Computed values

compound & case & functional & B-N Wiberg bond order (bond to the leaving group) & partial charge on the central B from IAO population analysis [e] & IAO atomic charge on the departing N atom [e] \\
\hline
the third transition state in the aqueous cleavage of the B-N bond of B(NH2)(OH)-NHB(NH2)2 (a cluster model of boron nitride) by HF & 3 further explicit waters, etchant at 1 mol/L, associative path; at this point: H transfer & ωB97M-V/SMD//B3LYP-D4 & 0.60 & 0.92 & -0.73 \\